{"formula": "TlAlAu2Ti2", "sg": "P-4m2", "xc": "MS0", "volume [Å³/atom]": 19.7}
{"formula": "Al5FeMn4", "sg": "P4/mmm", "xc": "DFT-PBEsol", "remark": "without LO-TO splitting", "top optical phonon [cm-1]": 359}